Mo₂N(101) (I4₁/amd) on a Cu(100) (Fm3̄m) substrate, fit 4 by r²SCAN+rVV10 -> work of separation W_sep 3.83 J m-2, shortest interatomic distance across the interface 2.44 Å, work function of Mo₂N minus that of Cu -0.846 eV
interface of InAsP (P content 50%) with InAlAs (In content 18.75%), coherently strained to (001)-oriented InP by HSE06 + SOC -> conduction band discontinuity ΔEc (positive if higher in In₀.₁₈₇₅Al₀.₈₁₂₅As) 0.710 eV, valence band discontinuity ΔEv (positive if higher in InAs₀.₅P₀.₅) 0.209 eV, computed bandgap of InAs₀.₅P₀.₅ 0.834 eV, computed bandgap of In₀.₁₈₇₅Al₀.₈₁₂₅As 1.75 eV
Sb₂Te₃/MoTe₂ bilayer by HSE06 with r²SCAN's spin-orbit shift -> computed bandgap of MoTe₂ 1.37 eV, computed bandgap of Sb₂Te₃ 0.718 eV
IrF₃(011̄2) (R3̄c)/RhF₃(011̄2) (R3̄c) interface by r²SCAN+rVV10 with HSE06 band edges -> valence band discontinuity ΔEv (positive if higher in IrF₃) 0.979 eV, conduction band discontinuity ΔEc (positive if higher in IrF₃) 1.01 eV
WTe₂/phosphorene bilayer by HSE06 with r²SCAN's spin-orbit shift -> computed bandgap of phosphorene 1.55 eV, computed bandgap of WTe₂ 1.14 eV
NiAs(101̄1) (P6₃/mmc) on a BaWO₄(001) (I4₁/a) substrate by r²SCAN+rVV10 (remark: this method failed a lab check: work of separation) -> work of separation W_sep 0.846 J m-2
Cd on BeTe(001) by r²SCAN with HSE06 band edges (remark: this method failed a lab check: a barrier's change between two contacts on one III–V crystal; this method failed a lab check: a barrier's change between two nitrides or other such compounds on Si or Ge) -> n-type SBH 1.95 eV, p-type SBH 0.460 eV
LaPb₃(110) (Pm3̄m) on a CdGeAs₂(110) (I4̄2d) substrate by r²SCAN+rVV10 (remark: this method failed a lab check: work of separation) -> work of separation W_sep 1.10 J m-2
R-3m PtCoO2(01-12) on P-43m Cu3TaTe4(100), fit 2 by r²SCAN+rVV10 with HSE06 band edges (remark: this method failed a lab check: a barrier's change between two metals on one substrate) -> n-type SBH 0.927 eV, p-type SBH 0.706 eV
SnS/MoTe₂ bilayer by r²SCAN+rVV10 with HSE06 band edges (remark: this method failed a lab check: barrier for holes) -> valence band discontinuity ΔEv (positive if higher in MoTe₂) 0.0172 eV
AlW in contact with SiO₂ by r2SCAN meta-GGA (remark: a learned potential made the glass) -> effective work function (EWF) 3.98 eV, vacuum work function of the separated metal slab 4.27 eV, unrelaxed work of separation 0.782 J m-2
NaBr(110) (Fm3̄m)/Cu₂SiS₃(010) (Cc) interface by r²SCAN+rVV10 with HSE06 band edges -> valence band discontinuity ΔEv (positive if higher in NaBr) -1.92 eV, conduction band discontinuity ΔEc (positive if higher in NaBr) 0.911 eV
CdBr2 on MoSTe by HSE06 with r²SCAN's spin-orbit shift -> computed bandgap of MoSTe 1.49 eV, computed bandgap of CdBr₂ 4.38 eV
MgS(100) (Fm3̄m)/Ca₂Sn(001) (Pnma) interface by r²SCAN+rVV10 with HSE06 band edges -> valence band discontinuity ΔEv (positive if higher in MgS) -3.26 eV, conduction band discontinuity ΔEc (positive if higher in MgS) 0.197 eV
Sc₃W in contact with ZrO₂ by r²SCAN with HSE06 band edges (remark: a learned potential made the glass; doubtful) -> p-type SBH 4.31 eV
interface of Cd₀.₂₅Mg₀.₇₅Se₀.₇₅Te₀.₂₅ with HgMgSe (Hg content 25%), coherently strained to (001)-oriented Hg₀.₂₅Mg₀.₇₅Se by HSE06 + SOC -> conduction band discontinuity ΔEc (positive if higher in Hg₀.₂₅Mg₀.₇₅Se) -0.483 eV, computed bandgap of Hg₀.₂₅Mg₀.₇₅Se 2.11 eV